First-principles data

Crystal  Space group  System  Method  Remark  Result
Cu  Fm$\bar{3}$m, no. 225  ordered alloy with Pt substituting for 1 of 16 Cu atoms, neutral Cu$_{15}$Pt cell of space group Im-3m, uniaxial tension along [110], other stress components relaxed  r2SCAN  not checked against measurements; earlier instabilities weren't tested; too small to tell from the k-mesh's error  change in the ideal tensile strength from the pure host's 1.4 %
perovskite BaZrO3 with 1 Zn for Ba in 8 formula units  -  stress-free, space group P1, pseudocubic axes a ≤ b ≤ c, single domain at 0 K and fixed strain  PBEsol  not checked against measurements; the cell is polar, so this may be a frozen ferroelectric's response  permittivity between fields of ±1 MV/cm (along a) 38.9; polarization induced by 1 MV/cm (along a, in the stiffer sense) 3.33 μC/cm²; energy density stored at 1 MV/cm (along a, in the stiffer sense) 1.66 J/cm³; polarization induced by 1 MV/cm (along a, in the softer sense) 3.37 μC/cm²; energy density stored at 1 MV/cm (along a, in the softer sense) 1.69 J/cm³
hexagonal GaN  -  N–Fe defect pair (N$_\text{i}$–Fe$_\text{Ga}$), charge +1, spin 5/2, about C1 symmetry, nucleus: N with 1 N at 1.25 Å, 2 Ga at 2.01 to 2.09 Å and 1 Fe at 2.03 Å, part of the defect, 2.03 Å from the atom with the most spin  r²SCAN on HSE06 geometries  a state with opposed spins is lower; not HSE06's ground state  quadrupole coupling eQVzz/h of ¹⁴N -0.94 MHz; net spin on the atom (in its Voronoi cell) 0.182 electrons
gaseous Si(NMe2)2(OMe)  -  name: bis(dimethylamido)(methoxo)silicon  G0W0@ωB97X-D3(BJ)//ωB97X-D3(BJ)  not checked against measurements  binding energy of occupied level 1 (counted from the highest, with levels of like energy grouped) 7.1 eV; binding energy of occupied level 2 (counted from the highest, with levels of like energy grouped) 8.7 eV; binding energy of occupied level 3 (counted from the highest, with levels of like energy grouped) 9.2 eV; binding energy of occupied level 4 (counted from the highest, with levels of like energy grouped) 10.9 eV; binding energy of occupied level 5 (counted from the highest, with levels of like energy grouped) 11.2 eV; binding energy of occupied level 6 (counted from the highest, with levels of like energy grouped) 11.4 eV
amorphous In-Ga-Zn oxide (In:Ga:Zn = 3:1:1)  -  In atom (bonded to 5 O; 3.74 Å from the defect) at an O vacancy with one H 3.9 Å away (charge -1; as H on metal; the missing O was bonded to 2 In and 1 Zn; the metals nearest to the vacant site are Ga at 1.1 Å, Zn at 1.8 Å, Zn at 2.0 Å, In at 3.3 Å and Zn at 3.4 Å)  r2SCAN  not checked against measurements; a learned potential made the glass; it may ionize in a larger cell; metals trap two of the electrons, and in HSE06 such forms are almost never as stable as charge +1; without the cell's charged background, about 0.2 eV higher per unit of positive charge; with the core hole its sign may differ  initial-state In 1s binding-energy shift (relative to its element's mean in the defect-free film) -0.12 eV; initial-state In 1s binding-energy shift (relative to the same atom without the defect) -0.01 eV
alpha-quartz GeO2  P3121  Nb on Ge's site, in the growth that favours it most, with chemical potentials relative to the elements of -3.51 eV for Nb and 0 eV for Ge  r²SCAN with HSE06 band edges + a polaron self-interaction correction  not checked against measurements  formation energy with Fermi level at valence band top (charge 0) 1.51 eV
aqueous-phase Si–N bond breaking by HF in silicon nitride modeled by the SiF$_3$-NHSiH$_3$ cluster  -  1 further explicit water, etchant at 1 mol/L, associative path  ωB97M-V/SMD//B3LYP-D4  this method missed its lab check  electronic energy of the reactant complex relative to the separated reactants -14.8 kJ/mol; electronic energy of the first transition state relative to the separated reactants (Si-F forms and H transfer) -16.1 kJ/mol; electronic energy of the first intermediate relative to the separated reactants (adduct) -27.2 kJ/mol; electronic energy of the second transition state relative to the separated reactants (H transfer) -12.8 kJ/mol; electronic energy of the second intermediate relative to the separated reactants (adduct) -81.2 kJ/mol; electronic energy of the third transition state relative to the separated reactants (Si-O forms) -73.9 kJ/mol
a shorted capacitor of polar (Pca21) Hf0.5Zr0.5O2 (111) between Pt(111) electrodes  -  6 cation planes thick, ordered alloy, fcc Pt strained to fit the film, abrupt single-domain model, polarization counted from cubic fluorite, with 1/2 O removed for each outermost cation at its top interface, polarized toward the top interface  PBEsol on r²SCAN+rVV10 geometries  not checked against measurements; an electrode reconstructed; an electrode reconstructed in the reference capacitor  shift of the top interface's electron barrier from the stoichiometric interface's -0.21 eV
amorphous In-Ga-Zn oxide (In:Ga:Zn = 1:2:1)  -  O atom (bonded to 1 In, 1 Ga and 1 Zn; 3.17 Å from the defect) at an O vacancy (charge +2; the missing O was bonded to 2 Ga and 1 Zn; nearest metals Zn at 2.1 Å, Ga at 2.3 Å, Ga at 2.9 Å, Ga at 3.0 Å and Zn at 3.7 Å)  HSE06 on r²SCAN geometries  such values missed their lab check; a learned potential made the glass; the sign means little, as η is near 1  quadrupole coupling C_Q of ¹⁷O -5.31 MHz
amorphous In-Ga-Zn oxide (In:Ga:Zn = 1:3:6)  -  O atom (neighbours Zn at 1.92 Å (which has 4 O), Zn at 2.00 Å (5 O), In at 2.02 Å (4 O); 2.41 Å from the defect) at an O vacancy with one H 2.9 Å away (charge -1; as H on metal; the missing O was bonded to 1 Ga and 2 Zn; the metals nearest to the vacant site are Ga at 1.5 Å, Zn at 1.7 Å, Zn at 1.8 Å, Zn at 2.7 Å and Ga at 3.3 Å)  HSE06 ΔSCF on r²SCAN geometries  not checked against measurements; a learned potential made the glass; metals trap two of the electrons, and in HSE06 such forms are almost never as stable as charge +1; without the cell's charged background, about 0.2 eV higher per unit of positive charge  core-level O 1s binding-energy shift (relative to its element's mean in the defect-free film) -0.68 eV
an O vacancy near the interface of Al2SiO5 on GaN(0001)  -  0.8 Å into the amorphous Al2SiO5 from interface 1, the Ga face, (0001), of GaN against Al2SiO5, total charge +2, reaction: H in the O vacancy + H on a nearby anion → the vacancy + H2  r2SCAN  one path at one site in one model; the reactants have a lower arrangement; not checked against measurements  forward barrier 1.28 eV; reaction energy (final less initial state) 0.93 eV
hydroxylated monoclinic HfO$_2$ ($\bar{1}$11) with terminal and bridging OH densities of 2.3 and 2.3 nm⁻² respectively  -  reaction O-H* + AlBr3 → O-AlBr2* + HBr (first ligand exchange), slab area 1.31 nm² per cell  RPBE//r²SCAN+rVV10  not checked against measurements; other bonds change too  reaction energy (from the separated reactants to the separated products) -0.75 eV
slab of Si(111) whose top-layer atoms are each capped with one Cl  -  etch step (*Si)3SiCl + NH3(g) → (*Si)3Si(NH2) + HCl(g) (NH3 replacing Cl), supercell cross-section 1.15 nm²  HSE06-D3(BJ)//r²SCAN+rVV10 with a CCSD(T) cluster correction  r2SCAN+rVV10 missed its lab check on barriers  activation barrier (from the adsorbed state) 1.10 eV; transition-state energy (relative to the separated reactants) 0.98 eV; reverse barrier (from the adsorbed products) 0.81 eV; overall barrier (largest rise from any state to a later one, desorption included) 1.10 eV
reaction Ni(tmeda)Cl2* → Ni(CH3N(CH3)CH2CHN(CH3)CH3)Cl2* + H* on Al/Ni-terminated NiAl(110) precovered with 21.9 Ni per nm²  -  1.64 nm² cell, tmeda: tetramethylethylenediamine  harmonic transition-state theory on r²SCAN+rVV10//rev-vdW-DF2  the same calculation in rev-vdW-DF2 missed its lab check on clean surfaces' barriers; may include the slab's own magnetism; the program warned about an electronic state; an adsorbed state may be short-lived; the barrier may be too low, as DFT didn't follow the whole path; may be too fast, as any rise to the separated fragments isn't counted; may be bound too weakly, as this method favours another spin  log10 of the forward rate constant in s⁻¹ (200 °C) 2.1; log10 of the forward rate constant in s⁻¹ (300 °C) 4.0; log10 of the forward rate constant in s⁻¹ (400 °C) 5.3
N_O defect in a-Ga-Zn-O (Ga/Zn = 1/2)  -  O site with Ga–O = 1.77 Å and Zn–O = 1.90, 1.96 Å before defect formation  r2SCAN  a learned potential made the glass; not checked against measurements, and a related check on crystals missed; the RPA puts such levels lower in energy; one site in one model  transition level below conduction band (+1/-1) 0.63 eV
bare zinc-blende ZnS(110)  -  etch step F2(g) → F (on 1 S) + F (on 1 Zn) (F2 breaking its F-F bond), 1.22 nm^2 surface supercell  r²SCAN+rVV10  not checked against measurements  reaction energy (from the separated reactants to the product) -3.37 eV
amorphous phase of In-Ga-Zn-O with 10:1:1 cation stoichiometry  -  O atom (bonded to 4 In; 3.16 Å from the defect) at two interstitial H from a split H2 (charge 0; as one H on metal and a hydroxyl; the metals nearest to either H are In at 1.9 Å, In at 2.0 Å, In at 2.5 Å, In at 2.6 Å and In at 2.7 Å)  HSE06 on r²SCAN geometries  such values missed their lab check; a learned potential made the glass  quadrupole coupling C_Q of ¹⁷O 2.56 MHz
a-In-Zn-O (cation ratio In:Zn = 1:5)  -  H atom (neighbours In at 1.81 Å (which has 5 O), Zn at 1.81 Å (4 O); nearest O at 2.54 and 2.56 Å) at interstitial H (charge -1; as H on metal; nearest metals In at 1.8 Å, Zn at 1.8 Å, Zn at 2.8 Å, Zn at 2.9 Å and Zn at 3.0 Å)  HSE06 on r²SCAN geometries  such values missed their lab check, which had only other elements; a learned potential made the glass; usually not the lowest form at this charge  quadrupole coupling C_Q of ²H 0.069 MHz; field-gradient asymmetry η 0.12
Al2O3  R-3c  cleavage on the (10-14) plane, corundum-type structure  r2SCAN  this method missed its lab check; leaves out plastic flow and lattice trapping  Griffith mode-I fracture toughness (lowest over the crack front's directions) 1.41 MPa m^0.5; Griffith mode-I fracture toughness (highest over the crack front's directions) 1.47 MPa m^0.5
cubic La$_2$O$_3$  -  F substituting for O (FO), chemical potentials referenced to the elemental phases  rev-vdW-DF2 with HSE06 band edges  not checked against measurements  formation energy with Fermi level in mid gap -1.25 eV; most stable charge with Fermi level in mid gap 1 e
gaseous SiCl3(hmds)  -  name: (bis(trimethylsilyl)amino)trichlorosilane  G0W0@ωB97X-D3(BJ)//ωB97X-D3(BJ)  -  binding energy of occupied level 1 (counted from the highest, with levels of like energy grouped) 9.7 eV; binding energy of occupied level 2 (counted from the highest, with levels of like energy grouped) 10.9 eV; binding energy of occupied level 3 (counted from the highest, with levels of like energy grouped) 11.1 eV; binding energy of occupied level 4 (counted from the highest, with levels of like energy grouped) 11.5 eV; binding energy of occupied level 5 (counted from the highest, with levels of like energy grouped) 11.7 eV; binding energy of occupied level 6 (counted from the highest, with levels of like energy grouped) 12.2 eV
hydroxylated (111) surface of bixbyite-type Y$_2$O$_3$, bearing 3.1 bridging OH groups per square nanometre  -  reaction O-H* + O-Y(C5H5)2* → (O)2Y(C5H5)* + CpH (later ligand exchange; following O-H* + YCp3 → O-Y(C5H5)2* + CpH; the grafted Y is bonded to one O and one OH of the surface), periodic surface cell, 1.94 nm²  transition-state theory on ωB97M-V//r²SCAN+rVV10  r2SCAN+rVV10 missed its lab check on barriers  log10 of the rate constant of crossing the barrier in s⁻¹ (100 °C) -14.0; log10 of the rate constant of crossing the barrier in s⁻¹ (200 °C) -8.3; log10 of the rate constant of crossing the barrier in s⁻¹ (300 °C) -4.6; log10 of the rate constant of crossing the barrier in s⁻¹ (400 °C) -2.0
Si3Ge (P-4m2) with P on 1.04% of the Si sites (3.8×10²⁰ cm⁻³)  -  ordered alloy, periodic array of neutral dopants, site beside 4 Si, at the undoped r2SCAN lattice, site symmetry -42m, no spin-orbit coupling  TASK on r²SCAN geometries  not checked against measurements; another form is close in energy, and other methods may prefer it  dopant scattering potential for electrons (rms matrix element times cell volume, between states 0.57 Å⁻¹ apart and 0.21 eV from the band edge) 29 eV Å³
6-atom Sb cluster on the β-Si$_3$N$_4$(10$\bar{1}$0) surface with NH$_2$ and NH groups at 4.5 and 4.5 per nm², respectively  -  no reaction with the surface  HSE06+D3(BJ)//r²SCAN+rVV10  the same calculation in r2SCAN+rVV10 missed its lab check; the flat form isn't level  energy of the heaped or upright form less the flat-lying form -1.26 eV